DFT results

Crystal  Symmetry  Functional  Remark  ΔE_mix vs. P-62m LaCO3F and P-62m YCO3F [meV atom⁻¹]
La2YC3O9F3  Amm2, orthorhombic  DFT (PBEsol)  doubtful: the cell and its end members may not have kept one structure  6.407